First-principles data

[MACE-MPA-0 (machine-learned potential)] Ca2Lu3ScO8 (calcium lutetium scandium oxide) [Cm, #8]: Hill-averaged shear modulus G_H = 63.35 GPa, E_VRH = 164.2 GPa, Hill-averaged Poisson ratio = 0.296, speed of sound (longitudinal, polycrystalline) = 5.572 km/s, transverse wave speed c_T in a polycrystalline solid = 2.998 km/s, Debye temperature Θ_D from the average sound velocity = 422.8 K
[LDA] MgMnZn2N (magnesium manganese zinc nitride) [P4/mmm, #123], fixed MgMnNi2N cell: DOS near E_F (about ±0.2 eV) = 0.593 states/eV per atom, spin polarization P close to the Fermi level = -10.35 %, maximum local spin moment = 1.060 μB
[evGW@r²SCAN] Li2ZnGeS4 [Aem2, #39]: theoretical bandgap energy = 5.07 eV; vs observed: Li2ZnGeS4 (β, monoclinic, Pc): band gap 3.49 eV
[r2SCAN] RhNi2Pt2 [C2/m]: unit-cell parameter a = 8.335 angstrom, b-axis lattice constant = 3.783 angstrom, unit-cell parameter c = 5.876 angstrom, density ρ = 15.16 g/cm^3, mean distance to the closest neighbouring atom = 2.613 angstrom, lattice parameter β (conventional cell) = 133.8 degrees